DFT results

- oxygen vacancy near the a-SiO₂/a-InGaZnO₄ interface (model 2), distance from interface 1 into the amorphous InGaZnO₄: 1.2 Å: TASK (remark: one site in one model; shallow levels aren't counted; the defect moves or rebonds away from this site; a nearby site is lower; a lower structure may be missing) stable charge state at the VBM of amorphous InGaZnO₄ 2 e, stable charge q with the Fermi energy at the amorphous InGaZnO₄ conduction-band edge 0.00 e